First-principles data

Calculations on an O vacancy near the interface of SiO2 on relaxed Si0.25Ge0.75(001) (4.4 Å into the amorphous SiO2 from interface 2, at a site bonded to 2 Si) with TASK (remark: one site in one model; shallow levels aren't counted) yield a stable charge state across the Si$_{0.25}$Ge$_{0.75}$ band gap of 0.00 e.

Calculations on a C atom (in C8H19HfN2O2; bonded to 3 H and N; one of 2 alike) of the adsorbed product of the step O-Hf(NEtMe)3* + AcOH → O-Hf(NEtMe)2(OAc)* + HNEtMe (earlier: Hf(NEtMe)4 binds at O-H and loses NEtMe as HNEtMe) on (101)-oriented α-cristobalite SiO$_2$ with a single-silanol surface concentration of 4.9 × 10¹⁴ cm⁻² (coverage 0.61 × 10¹⁴ cm⁻²) with r2SCAN on r2SCAN+rVV10 geometries (remark: the product may have lower forms) yield an atoms-in-molecules (AIM) charge on C in the ground state of 0.39 e, a q$_{Bader}$(C) with the core hole (hole charge included) of -0.76 e and an extra electrons in the adsorbate's Bader volumes with the core hole relative to the ground state (overestimate of charge transfer) of 0.08.

With PBE0-D3(BJ) on r2SCAN+rVV10 geometries, we obtain for the reaction Si-O + CH3OH → Si-OCH3 + H-O of one molecule with one Si-O bond in a-Si$_2$N$_2$O (representative scissile bond of 1.64 Å, attacked Si center bearing 1 O and 3 N, departing O 2-fold coordinated by Si with a bond angle of 114°) (remark: barely checked against measurements; a learned potential made the glass; probably about 0.2 eV too low, to judge by coupled cluster on molecules; the attacked bond doesn't fully break; a higher saddle may lie on the way) an energy of the activated complex relative to the free gas and the bare glass of 3.16 eV.

With optB88-vdW//rev-vdW-DF2, we obtain for AlCl3/Rh(100) (remark: the same calculation in rev-vdW-DF2 missed its lab check) a ΔE$_{ads}$ (negative for stable adsorption) of -2.41 eV and an E$_f$ [reference phases: Al(s), HCl(g), H$_2$(g)] of -5.69 eV.

Calculations on Li on Ga's site next to Mn on Ga's site in wurtzite GaN (P63mc) (charge -2, spin 2, about Cs symmetry, nucleus: Mn with 4 N at 1.85 to 2.04 Å, part of the defect and with the most spin) with r2SCAN on HSE06 geometries (remark: not checked against measurements) yield a nuclear quadrupole coupling constant of ⁵⁵Mn of -13.0 MHz.

With B2GP-PLYP-D3(BJ)//ωB97X-D3(BJ), we obtain for the gas-phase dissociative electron attachment e⁻ + W(C2Me2)(CO)5 → W(C2Me2)(CO)4⁻ + CO (C2Me2: 2-butyne) (remark: not checked against measurements) a thermochemical threshold at 0 K of 0.06 eV.

With r2SCAN+rVV10//rev-vdW-DF2, we obtain for HCHO on the Ru(0001) surface at a cod precoverage of 1.3 molecules nm⁻² (1.59 nm² cell, cod: 1,5-cyclooctadiene) (remark: the same calculation in rev-vdW-DF2 missed its lab check on clean surfaces; the clean surface's cell may differ in width) an adsorption energy relative to that on the clean surface (positive = destabilized) of -0.04 eV.

Calculations on an O atom (bonded to 1 In and 2 Ga; 3.29 Å from the defect) at interstitial H (charge -1; as H on metal; nearest metals Ga at 1.6 Å, In at 2.1 Å, Ga at 3.0 Å, Ga at 3.0 Å and Ga at 3.3 Å) in amorphous In-Ga oxide (In:Ga = 1:5) with LAK on r2SCAN geometries (remark: such values missed their lab check; a learned potential made the glass; usually not the lowest form at this charge) yield a ¹⁷O NMR quadrupolar coupling parameter C_Q of 5.90 MHz.